Simulation summary

Task: estimate the rev-vdW-DF2 with HSE06 band edges result for an interstitial Li atom (Li_i) in YAl3N4 (yttrium aluminum nitride) (Cm) (chemically ordered alloy, elemental reservoirs (Δμ_i = 0 for all species)) (remark: a lower state may be missing; not checked against measurements).
Answer: defect formation energy at mid-gap 0.10 eV and equilibrium charge state for a mid-gap Fermi level 1 e

Task: estimate the rev-vdW-DF2 with HSE06 band edges result for As on La's site in cubic La2O3 (Ia-3) (on the 8a site with 6 O neighbours at a mean 2.45 Å, with the pure elements as reservoirs) (remark: not checked against measurements).
Answer: defect formation energy at mid-gap 6.38 eV and equilibrium charge state for a mid-gap Fermi level 0.00 e

Task: estimate the hybrid DFT (HSE06) result for substitutional Ce on the In site (Ce_In) in ordered In0.125Al0.875N (Cm) (chemically ordered alloy, elemental reservoirs (Δμ_i = 0 for all species)) (remark: a hybrid suits this metal reservoir poorly; not checked against measurements).
Answer: defect formation energy at mid-gap -1.64 eV, equilibrium charge state for a mid-gap Fermi level 1 e, defect formation energy at the valence band maximum (q = +1) -3.91 eV and defect formation energy at the valence band maximum (q = 0) -1.28 eV

Task: estimate the r2SCAN+rVV10 with HSE06 band edges result for substitutional Cu on the Al site (Cu_Al) in ordered Ga0.5Al0.5Sb (P-4m2) (chemically ordered alloy, elemental reservoirs (Δμ_i = 0 for all species)) (remark: not checked against measurements).
Answer: defect formation energy at mid-gap 1.53 eV and equilibrium charge state for a mid-gap Fermi level -2 e

Q: What does rev-vdW-DF2 with HSE06 band edges give for Al on Pb's site in rock-salt PbSe (Fm-3m) (with the pure elements as reservoirs) (remark: not checked against measurements)?
A: The defect formation energy at mid-gap is 0.03 eV and the equilibrium charge state for a mid-gap Fermi level is 1 e.

Task: estimate the hybrid DFT (HSE06) result for substitutional Li on the Zn site (Li_Zn) in ordered inverse spinel zinc orthostannate (P4122) (Wyckoff site 4a, coordination number 6 with O ligands, mean distance 2.12 Å, each chemical potential equal to the energy per atom of the pure element) (remark: not checked against measurements).
Answer: defect formation energy at mid-gap 0.34 eV, equilibrium charge state for a mid-gap Fermi level -1 e, defect formation energy at the valence band maximum (q = +1) 0.67 eV and defect formation energy at the valence band maximum (q = -1) 1.99 eV

Task: estimate the rev-vdW-DF2 with HSE06 band edges result for substitutional S on the Se site (S_Se) in ordered Mg0.5Zn0.5Se (P-4m2) (chemically ordered alloy, elemental reservoirs (Δμ_i = 0 for all species)) (remark: not checked against measurements).
Answer: defect formation energy at mid-gap -0.39 eV and equilibrium charge state for a mid-gap Fermi level 0.00 e

Task: estimate the hybrid DFT (HSE06) result for substitutional Sn on the Mg site (Sn_Mg) in ordered Mg0.25Zn0.75Se (P-43m) (chemically ordered alloy, elemental reservoirs (Δμ_i = 0 for all species)) (remark: not checked against measurements).
Answer: defect formation energy at mid-gap 2.95 eV, equilibrium charge state for a mid-gap Fermi level 2 e, defect formation energy at the valence band maximum (q = +2) 0.31 eV, defect formation energy at the valence band maximum (q = +1) 1.75 eV and defect formation energy at the valence band maximum (q = 0) 3.50 eV

Q: What does r2SCAN with HSE06 band edges give for an interstitial Pt atom (Pt_i) in zinc selenide (ZnSe) (each chemical potential set to the energy per atom of the pure element) (remark: a lower state may be missing; not checked against measurements)?
A: The defect formation energy at mid-gap is 2.19 eV and the equilibrium charge state for a mid-gap Fermi level is 0.00 e.

Task: estimate the r2SCAN with HSE06 band edges result for substitutional P on the Mg site (P_Mg) in ordered Mg0.125Zn0.875Se (F-43m) (chemically ordered alloy, elemental reservoirs (Δμ_i = 0 for all species)) (remark: not checked against measurements).
Answer: defect formation energy at mid-gap 4.70 eV and equilibrium charge state for a mid-gap Fermi level 1 e

Q: What does rev-vdW-DF2 with HSE06 band edges give for substitutional Pt on the Zr site (Pt_Zr) in ordered Hf0.5Zr0.5O2 (P-1) (chemically ordered alloy, elemental reservoirs (Δμ_i = 0 for all species)) (remark: not checked against measurements)?
A: The defect formation energy at mid-gap is 10.13 eV and the equilibrium charge state for a mid-gap Fermi level is 0.00 e.

Task: estimate the rev-vdW-DF2 with HSE06 band edges result for substitutional Li on the Hf site (Li_Hf) in t-hafnia (each chemical potential set to the energy per atom of the pure element) (remark: not converged with the cell's size; not checked against measurements).
Answer: defect formation energy at mid-gap 4.95 eV and equilibrium charge state for a mid-gap Fermi level -3 e